Compound & Space group & System & Theory & Longest distance from Li to its first shell of neighbours [Å] & Strain normal to the (001) plane [%] \\
\hline
Na$_7$LiB$_4$O$_{10}$ & P1 & (001) biaxial strain, ε = +2% & DFT-PBE & 2.653 & -1.866 \\